First-principles data

[HSE06 ΔSCF] amorphous Al2O3 on amorphous InGaZnO4, O atom (bonded to 1 Al at 1.76 Å and 2 In at 2.05 to 2.16 Å; 4.2 Å from the defect's centre; 2.0 Å into the amorphous InGaZnO4 from the interface) at an O vacancy with added 2 Cl (charge 0; 0.9 Å into the amorphous InGaZnO4 from the interface) in a stack (remark: atoms' shifts narrowly missed their lab check; one small model of the interface; includes a wider rearrangement of the stack): change in the same atom's O 1s binding energy on introducing the defect = 0.48 eV
[r2SCAN ΔSCF on HSE06 geometries] HfO2/SiO2 on Si(001), O atom (bonded to 2 Si at 1.62 to 1.70 Å and 1 Hf at 2.42 Å; 2.5 Å from the defect's centre; 0.9 Å into the amorphous SiO2 from the SiO2/HfO2 interface nearest the channel's upper face) at an O vacancy (charge 0; 1.6 Å into the amorphous SiO2 from the SiO2/HfO2 interface nearest the channel's upper face) in a stack (remark: atoms' shifts narrowly missed their lab check; one small model of the interface): ΔBE of O 1s (reference: mean line inside the a-SiO2 on top of the channel, defect absent) = 0.55 eV
[r2SCAN ΔSCF] amorphous oxide with a metal composition of In:Ga:Zn = 1:2:1, O atom (neighbours Ga at 1.85 Å (which has 4 O), Zn at 1.92 Å (4 O), In at 2.06 Å (4 O); 3.04 Å from the defect) at an O vacancy holding one H (charge +1; as H on metal; the missing O was bonded to 1 In, 1 Ga and 1 Zn; nearest metals Zn at 2.0 Å, Ga at 2.0 Å, In at 2.9 Å, Ga at 3.1 Å and Ga at 3.2 Å) (remark: not checked against measurements; a learned potential made the glass; without the cell's charged background, about 0.2 eV higher per unit of positive charge): oxygen 1s core-level binding energy minus its mean value in the film without defects = 0.62 eV
[HSE06 ΔSCF on r2SCAN+rVV10 geometries] hydroxylated hexagonal La2O3(0001) surface at a coverage of 10.0 OH nm⁻², surface O atom (bonded to 2 La, and to Hf of the adsorbate; 0.2 Å below the adsorbate-free surface's top heavy atom) beside the adsorbed product of the step O-H* + Hf(NEtMe)4 → O-Hf(NEtMe)3* + HNEtMe, surface coverage 0.83 nm⁻² (remark: its lab check passed, but had no case like this; one of several forms of this termination; the surface is metastable, as it has a lower form; the substrate's O line converged slowly; the product may have lower forms; a little less sure, as it converged slowly): binding energy offset of the oxygen 1s photoemission peak from the substrate's own peak = 0.66 eV
[r2SCAN ΔSCF] amorphous ternary oxide containing indium and gallium in a mole ratio of 1 to 1, O atom (of a hydroxyl; neighbours In at 2.11 Å (which has 5 O), In at 2.12 Å (6 O); H at 0.973 Å; 0.97 Å from the defect) at interstitial H (charge +1; as a hydroxyl; nearest metals In at 2.7 Å, In at 2.7 Å, In at 2.8 Å, Ga at 3.0 Å and Ga at 3.4 Å) (remark: a learned potential made the glass; without the cell's charged background, about 0.2 eV higher per unit of positive charge): oxygen 1s core-level binding energy minus its mean value in the film without defects = 1.15 eV
[HSE06 ΔSCF on r2SCAN geometries] amorphous ternary oxide containing gallium and zinc in a mole ratio of 2 to 1, O atom (neighbours Ga at 1.83 Å (which has 4 O), Ga at 1.88 Å (5 O), Ga at 1.91 Å (4 O); 3.2 Å from the defect) at an O vacancy (charge 0; the missing O was bonded to 2 Ga and 1 Zn; nearest metals Ga at 1.5 Å, Ga at 1.6 Å, Zn at 3.3 Å, Ga at 3.3 Å and Ga at 3.5 Å) (remark: not checked against measurements; a learned potential made the glass): oxygen 1s core-level binding energy minus its mean value in the film without defects = -0.12 eV
[PBEsol ΔSCF on HSE06 geometries] a-HfO2 on a-In2O3, O atom (bonded to 3 Hf at 2.06 to 2.40 Å; 1.9 Å from the defect's centre; 1.6 Å into the amorphous HfO2 from the interface) at an O vacancy (charge +2; at the interface) in a stack (remark: atoms' shifts narrowly missed their lab check; one small model of the interface; includes a wider rearrangement of the stack; includes this model's interface dipole): O 1s XPS peak shift toward higher binding energy from the average position inside the amorphous In2O3 before the defect is introduced = 0.58 eV, O 1s binding energy shift due to initial-state effects, relative to the line averaged over the interior of the amorphous In2O3 before the defect is introduced = 0.26 eV, core-hole screening part of the oxygen 1s XPS peak shift from the mean position inside the defect-free amorphous In2O3 layer = 0.32 eV
[HSE06 ΔSCF on r2SCAN geometries] amorphous ternary oxide containing indium and zinc in a mole ratio of 1 to 5, O atom (of a hydroxyl; neighbours Zn at 2.04 Å (which has 4 O), Zn at 2.06 Å (4 O), In at 2.47 Å (6 O); H at 0.989 Å; 0.99 Å from the defect) at interstitial H (charge +1; as a hydroxyl; nearest metals Zn at 2.4 Å, Zn at 2.4 Å, Zn at 2.5 Å, In at 2.7 Å and Zn at 2.7 Å) (remark: a learned potential made the glass; without the cell's charged background, about 0.2 eV higher per unit of positive charge): oxygen 1s core-level binding energy minus its mean value in the film without defects = 1.16 eV
[HSE06 ΔSCF] SiO2 on InGaZnO4 (both amorphous, model 2), O atom (bonded to 1 Si at 1.64 Å, 1 In at 2.11 Å and 1 Zn at 2.18 Å; 2.9 Å from the defect's centre; 0.4 Å into the amorphous InGaZnO4 from the interface) at N on O's site with added H (charge 0; 0.6 Å into the amorphous InGaZnO4 from the interface) in a stack (remark: atoms' shifts narrowly missed their lab check; one small model of the interface): change in the same atom's O 1s binding energy on introducing the defect = -0.09 eV
[r2SCAN ΔSCF] amorphous oxide with a metal composition of In:Ga:Zn = 1:1:2, O atom (neighbours Ga at 1.85 Å (which has 4 O), Ga at 1.87 Å (4 O), Zn at 1.89 Å (4 O); 3.71 Å from the defect) at an O vacancy (charge 0; the missing O was bonded to 2 Ga and 1 Zn; nearest metals Zn at 1.5 Å, Ga at 1.8 Å, Ga at 2.1 Å, Zn at 3.1 Å and Zn at 3.3 Å) (remark: not checked against measurements; a learned potential made the glass; includes a lasting rearrangement of the glass): oxygen 1s core-level binding energy minus its mean value in the film without defects = 0.31 eV
[r2SCAN ΔSCF on r2SCAN+rVV10 geometries] bare Pt(111), O atom (in C3NiO3; bonded to C; O-C 1.13 Å) of the adsorbed product of the step Ni(CO)4 → Ni(CO)3* + CO*, coverage 0.94 per nm² (remark: not checked against measurements; the program warned about the relaxation's electronic state; the product may have lower forms; a charge-transfer final state, so the main line may lie higher): BE(O 1s) + Φ(adsorbate-free surface) − BE(O 1s, O bonded to C in Ni(CO)4 gas) = -1.80 eV, electronic relaxation part of the work-function-corrected oxygen 1s XPS shift vs. O attached to C in Ni(CO)4 vapour (Φ of the adsorbate-free surface added) = -2.39 eV
[RPBE ΔSCF on r2SCAN+rVV10 geometries] bare CoSi2(111), ending in a Si-Co-Si trilayer, O atom (in C4CoO4; bonded to C; O-C 1.18 Å) of reacted Co2(CO)8 (split into 2 × C4CoO4 (on Co and Si)), coverage 0.91 per nm² (remark: not checked against measurements; other products may be lower): ΔE_B(O 1s) + Φ(adsorbate-free surface), relative to the average over 6 O bonded to C in gaseous Co2(CO)8 = -3.79 eV
[PBEsol ΔSCF on HSE06 geometries] HfO2/SiO2 on Si0.5Ge0.5(001) pseudomorphically strained to Si, O atom (bonded to 2 Si at 1.65 to 1.66 Å with an angle of 142°; 2.1 Å from the defect's centre; 0.1 Å into the Si0.5Ge0.5 from the Si0.5Ge0.5/SiO2 interface at the channel's upper face) at a Si dangling bond (backed by one Ge, one O and one Si) with added F (charge 0; 0.2 Å into the Si0.5Ge0.5 from the Si0.5Ge0.5/SiO2 interface at the channel's upper face) in a stack (remark: atoms' shifts narrowly missed their lab check; one small model of the interface; the alloy is an ordered stand-in; includes this model's interface dipole): ΔBE of O 1s (reference: mean line inside the a-SiO2 on top of the channel, defect absent) = -0.85 eV, initial-state term of the O 1s binding-energy shift relative to the average line in the amorphous SiO2 on the channel's top face without the defect = 0.26 eV, final-state (core-hole screening) term of the O 1s binding-energy shift relative to the average line in the amorphous SiO2 on the channel's top face without the defect = -1.11 eV
[r2SCAN ΔSCF] orthorhombic Hf0.5Zr0.5O2 sandwiched between W(001) electrodes with 6.0 additional O atoms/nm², O atom (bonded to 1 W at 1.94 Å and 2 Zr at 2.13 to 2.18 Å; 3.2 Å from the defect's centre; 2.0 Å into the orthorhombic Hf0.5Zr0.5O2 from the electrode's outer plane that the polarization points towards) at interstitial N (in the electrode's outer plane that the polarization points towards) in a stack (remark: atoms' shifts narrowly missed their lab check; one small model of the interface; the stack has a lower, rebuilt form; atoms move off their sites): change in the same atom's O 1s binding energy on introducing the defect = 0.19 eV
[PBEsol ΔSCF on r2SCAN+rVV10 geometries] Cu(111) (clean surface), O atom (in CO; bonded to C) of reacted Fe(CO)5 (split into C4FeO4 (on Cu) and CO (on Cu)), surface coverage 1.14 nm⁻² (remark: not checked against measurements; other products may be lower): ΔE_B(O 1s) + Φ(adsorbate-free surface), relative to the average over 5 O bonded to C in gaseous Fe(CO)5 = -3.71 eV
[r2SCAN ΔSCF] monoclinic ZrO2 in P21/c, La on Zr's site next to N on O's site, charge 0, on the O site with 4 Zr at 2.15 to 2.27 Å, atom: O with 2 Zr at 1.99 to 2.10 Å and 1 La at 2.29 Å, 2.3 Å from the defect (remark: such values missed their lab check): O 1s binding energy shift with respect to the corresponding site in the pristine bulk = -0.41 eV, O 1s BE shift referenced to the mean over O sites in the pristine host = -0.64 eV, initial-state contribution to the O 1s core-level shift relative to the same site in the perfect crystal = -0.41 eV, screening contribution to the O 1s binding-energy shift with respect to the corresponding site in the pristine crystal = 0.00 eV
[PBEsol ΔSCF on HSE06 geometries] amorphous SiO2 on β-Ga2O3(-201), O atom (bonded to 3 Ga at 1.89 to 1.93 Å; 3.0 Å from the defect's centre; 1.4 Å into the β-Ga2O3 from the interface) at interstitial H (charge -1; 1.1 Å into the β-Ga2O3 from the interface) in a stack (remark: atoms' shifts narrowly missed their lab check; one small model of the interface; includes a wider rearrangement of the stack; a lower structure may be missing): change in the same atom's O 1s binding energy on introducing the defect = -0.20 eV, O 1s initial-state shift referenced to the same atom without the defect = -0.10 eV, final-state contribution to the O 1s core-level shift relative to the same atom without the defect = -0.10 eV
[PBEsol ΔSCF on r2SCAN+rVV10 geometries] p(2×2)-O/Ir(111) (0.25 ML, fcc hollow), O atom (in C3CoNO4; bonded to C; O-C 1.13 Å) of reacted Co(CO)3(NO) (split into C2CoNO3 (on Ir) and CO (on Ir and O)), surface coverage 0.98 nm⁻² (remark: not checked against measurements; other products may be lower; a charge-transfer final state, so the main line may lie higher): BE(O 1s) + Φ(adsorbate-free surface) − BE(O 1s, O bonded to C in Co(CO)3(NO) gas) = -1.55 eV
[r2SCAN ΔSCF] amorphous ternary oxide containing gallium and zinc in a mole ratio of 5 to 1, O atom (neighbours Ga at 1.83 Å (which has 4 O), Zn at 1.91 Å (3 O), Ga at 1.99 Å (5 O); 2.87 Å from the defect) at an O vacancy holding one H (charge +1; as H on metal; the missing O was bonded to 2 Ga and 1 Zn; nearest metals Ga at 2.0 Å, Ga at 2.0 Å, Zn at 2.6 Å, Ga at 3.1 Å and Ga at 3.3 Å) (remark: not checked against measurements; a learned potential made the glass; without the cell's charged background, about 0.2 eV higher per unit of positive charge): oxygen 1s core-level binding energy minus its mean value in the film without defects = 0.23 eV